compound	method	remark	result
film of BaSiN2(010) on ZnAs(010)	r²SCAN+rVV10	-	work of separation 0.507 J/m²; shortest distance across 3.42 Å; interface dipole -2.12 eV
bilayer MnSiTe3	r²SCAN+rVV10	this method failed a lab check: work of separation	work of separation 0.305 J/m²
film of Ti2O(01-11) on InP(110)	r²SCAN+rVV10	this method failed a lab check: work of separation	work of separation 1.87 J/m²
film of hexagonal BN(0001) on Bi2Te2Se(0001)	r²SCAN+rVV10	-	work of separation 0.284 J/m²; shortest distance across 3.68 Å; interface dipole -0.235 eV
Im-3m Nb(100) on Pbam Ca2SnO4(101)	r²SCAN+rVV10	this method failed a lab check: work of separation	work of separation 2.13 J/m²
F-43m GaP(110) on Ia-3 Y2O3(110)	r²SCAN+rVV10	-	work of separation 1.54 J/m²; shortest distance across 1.91 Å; interface dipole 2.78 eV
Pm-3m SrTiO3(110) on Fd-3m Si(110), fit 3	r²SCAN+rVV10	-	work of separation 1.71 J/m²; shortest distance across 1.67 Å; interface dipole -0.734 eV
film of MgAg(100) on Cu2HgSiS4(110)	r²SCAN+rVV10	this method failed a lab check: work of separation	work of separation 1.13 J/m²
film of Lu2Ti2O7(110) on InP(110)	r²SCAN+rVV10	-	work of separation 0.429 J/m²; shortest distance across 1.64 Å; interface dipole -0.746 eV
film of GaPO4(0001) on K2SiF6(111)	r²SCAN+rVV10	-	work of separation 0.360 J/m²; shortest distance across 1.76 Å; interface dipole 1.46 eV
Fm-3m Al(111) on P3121 BaZnO2(0001), fit 2	r²SCAN+rVV10	this method failed a lab check: work of separation	work of separation 2.06 J/m²
film of AlInAs2(112) [zincblende (110)] on Bi4Si3O12(110)	r²SCAN+rVV10	-	work of separation 0.743 J/m²; shortest distance across 1.74 Å; interface dipole 0.398 eV
film of NbO(100) on VN(100)	r²SCAN+rVV10	-	work of separation 4.13 J/m²; shortest distance across 2.07 Å; contact potential -0.783 eV
film of Mn2Au(001) on Bi2MgO6(100)	r²SCAN+rVV10	this method failed a lab check: work of separation	work of separation 5.86 J/m²
P-1 Bi4O7(010) on Fd-3m Ge(111)	r²SCAN+rVV10	-	work of separation 1.43 J/m²; shortest distance across 1.77 Å; interface dipole -0.734 eV
film of ScRh3(100) on cubic La(100)	r²SCAN+rVV10	-	work of separation 4.21 J/m²; shortest distance across 2.78 Å; contact potential 2.22 eV
film of Pt(111) on La2O2S(01-11)	r²SCAN+rVV10	this method failed a lab check: work of separation	work of separation 1.56 J/m²
Fd-3m Ca2Nb2O7(110) on P2/c Lu2WO6(001)	r²SCAN+rVV10	-	work of separation 1.44 J/m²; shortest distance across 1.85 Å; interface dipole -0.202 eV
Cmcm MgTi2O5(001) on Pm-3m BaSnO3(110)	r²SCAN+rVV10	-	work of separation 1.49 J/m²; shortest distance across 1.89 Å; interface dipole 0.555 eV
film of BaSiF6(11-20) on WSe2(0001)	r²SCAN+rVV10	-	work of separation 0.265 J/m²; shortest distance across 3.01 Å; interface dipole 0.195 eV
Fm-3m Co2MnSi(110) on P-43m Cu3TaSe4(110)	r²SCAN+rVV10	this method failed a lab check: work of separation	work of separation 1.38 J/m²
bilayer Hf2PTe2	r²SCAN+rVV10	this method failed a lab check: work of separation	work of separation 0.349 J/m²
film of In(101) on Ho(0001), coincidence cell 4	r²SCAN+rVV10	-	work of separation 2.38 J/m²; shortest distance across 3.11 Å; contact potential 0.557 eV
film of Ni3N(0001) on Cu3Al(100)	r²SCAN+rVV10	-	work of separation 4.43 J/m²; shortest distance across 2.45 Å; contact potential 0.484 eV